Simulation summary

r²SCAN predicts that interstitial Pt diffusion in Ta<sub>2</sub>AlC in P6<sub>3</sub>/mmc has a magnetic moment of Pt at the transition state of 0 Bohr magnetons, a transition-state relaxation volume of 14.4 Å^3, a nearest platinum-aluminum distance at the transition state of 2.30 Å and a nearest platinum-tantalum distance at the transition state of 2.58 Å.